According to OFR2, Pd₂AgSn (#123) (on the lattice of Au2AgSn) has a DOS within ~0.2 eV of EF of 0.404 states/eV per atom.